DFT results

Y2NaAgS4 (#6) by r²SCAN => mean distance from Ag to its 5 nearest neighbours 2.823 Å, mean distance from Na to its 5 nearest neighbours 2.936 Å
Ag2Li2ZrO4 (#12) by r²SCAN => mean distance from Ag to its 5 nearest neighbours 2.525 Å